Computed values

the gas-phase dissociation GeCl2(OiPr)⁻ → GeCl(OiPr)⁻ + Cl was studied in ωB97M-V//ωB97X-D3(BJ) (remark: not checked against measurements), where its dissociation energy at 0 K equals 4.60 eV.